## bimolecular oxidative-addition reaction between Pt(CH3)2(CO)(g) and CH3OH(g) producing PtH(CH3O)(CH3)2(CO)(g)
ωB97X-D3(BJ) results
net charge on the Pt atom in reactant 1 by Hirshfeld partitioning: 0.26 e
R_O–H (reacting bond in reactant 2): 0.96 angstrom
O-H Mayer BO (reacting bond, reactant 2): 0.98
O Hirshfeld charge (reactant 2): -0.26 e

## clean Ir(100) surface after uptake of 3.4 Cl atoms/nm², cell area 1.18 nm²
r²SCAN+rVV10 results
remark: from a provisional projection
initial-state average ICOHP of the back bonds to Ir left unbroken, for surface Ir that gains 1 added Cl neighbours: -1.62 eV
average back-bond ICOHP to Ir after surface modification (unbroken bonds, surface Ir with 1 added Cl): -1.49 eV